RPBE gives an ordered alloy with niobium at a site fraction x = 1/16 on the molybdenum sublattice of Mo (molybdenum) (Im-3m, #229) (neutral Mo15Nb supercell, space group Pm-3m, uniaxial tension along [100], transverse stresses relaxed) (remark: not checked against measurements; earlier instabilities weren't tested; too small to tell from the k-mesh's error) a change in ideal tensile strength relative to the pure host of -1.1 %.